DFT results

Task: estimate the HSE06 result for S on N's site next to a vacancy of Al in wurtzite AlN in P63mc (charge +1, spin 3/2, about Cs symmetry, nucleus: S with 3 Al at 2.26 to 2.30 Å, part of the defect, 2.93 Å from the atom with the most spin) (remark: the ground state is unsure; the isotropic part lacks core polarization).
Answer: ³³S A-tensor eigenvalue with the smallest absolute value 29.7 MHz, ³³S A-tensor eigenvalue with the middle absolute value 29.9 MHz and ³³S A-tensor eigenvalue with the largest absolute value 40.2 MHz

Q: What does HSE06 give for S_O–As_Si in low quartz (silicon(IV) oxide) (charge 0, spin 1/2, about C1 symmetry, nucleus: S with 1 Si at 2.07 Å and 1 As at 2.34 Å, part of the defect and with the most spin) (remark: the isotropic part lacks core polarization)?
A: The ³³S A-tensor eigenvalue with the smallest absolute value is -31.6 MHz, the ³³S A-tensor eigenvalue with the middle absolute value is -32.2 MHz and the ³³S A-tensor eigenvalue with the largest absolute value is 116 MHz.